[r2SCAN+rVV10] orthorhombic bismuth triselenide (Pnma): elastic modulus c44 = 26.1 GPa, elastic modulus c55 = 22.6 GPa, elastic modulus c66 = 3.5 GPa
[DFT-r2SCAN] Ca2LaRuO6 (Pc): elastic modulus c44 = 67.5 GPa, elastic modulus c55 = 54.3 GPa, elastic modulus c66 = 75.5 GPa, elastic modulus c15 = -2.3 GPa, elastic modulus c25 = 14.7 GPa, elastic modulus c35 = -14.2 GPa
[DFT-r2SCAN] Ti3NiIr2GaAl2 (Amm2): elastic modulus c11 = 278 GPa, elastic modulus c12 = 125 GPa, elastic modulus c13 = 118 GPa, elastic modulus c22 = 314 GPa, elastic modulus c23 = 142 GPa, elastic modulus c33 = 314 GPa
[DFT-r2SCAN] Lu2WO6 (P2/c): elastic modulus c11 = 289 GPa, elastic modulus c12 = 117 GPa, elastic modulus c13 = 122 GPa, elastic modulus c22 = 333 GPa, elastic modulus c23 = 121 GPa, elastic modulus c33 = 288 GPa
[DFT-r2SCAN] CsO3 (P21/c): elastic modulus c44 = 8.1 GPa, elastic modulus c55 = 6.0 GPa, elastic modulus c66 = 6.2 GPa, elastic modulus c15 = 1.9 GPa, elastic modulus c25 = 2.6 GPa, elastic modulus c35 = 1.6 GPa
[r2SCAN+rVV10] C16H17NO (P21): elastic modulus c11 = 22.4 GPa, elastic modulus c12 = 5.7 GPa, elastic modulus c13 = 11.0 GPa, elastic modulus c22 = 25.8 GPa, elastic modulus c23 = 7.0 GPa, elastic modulus c33 = 21.5 GPa
[DFT-r2SCAN] AgPd2(PO4)2 (Fddd): elastic modulus c44 = 54.8 GPa, elastic modulus c55 = 48.5 GPa, elastic modulus c66 = 52.2 GPa
[DFT-r2SCAN] Cr2Mn21C6 (P1): elastic modulus c11 = 278 GPa, elastic modulus c12 = 59.4 GPa, elastic modulus c13 = 61.7 GPa, elastic modulus c22 = 249 GPa, elastic modulus c23 = 64.7 GPa, elastic modulus c33 = 245 GPa
[r2SCAN+rVV10] C12H12Cl2CoN2 (P-1): elastic modulus c45 = -2.7 GPa, elastic modulus c46 = 0.2 GPa, elastic modulus c56 = -0.2 GPa
[DFT-r2SCAN] BaMgSi (P4/nmm): elastic modulus c11 = 82.5 GPa, elastic modulus c12 = 10.2 GPa, elastic modulus c13 = 22.6 GPa, elastic modulus c33 = 52.6 GPa, elastic modulus c44 = 20.8 GPa, elastic modulus c66 = 38.5 GPa
[DFT-r2SCAN] SrCa6Sn3N2 (Cmmm): elastic modulus c11 = 102 GPa, elastic modulus c12 = 24.9 GPa, elastic modulus c13 = 28.9 GPa, elastic modulus c22 = 86.8 GPa, elastic modulus c23 = 25.1 GPa, elastic modulus c33 = 103 GPa
[DFT-r2SCAN] Sc6SbAs2Se3 (C2/m): elastic modulus c46 = -8.7 GPa